1. Ta2NiSe7 in C2/m, r2SCAN structure, axes b < a < c: PBEsol + Boltzmann transport with a constant relaxation time (remark: the same calculation in r2SCAN missed its lab check on Hall coefficients for a constant mean free path; without dispersion, so weakly bound layers or chains may lie too far apart; so anisotropic that a polycrystal's value can lie far from the mean) ordinary ⟨R_H⟩ (295 K, B → 0, orientation average) 29.4 ×10⁻¹⁰ m³/C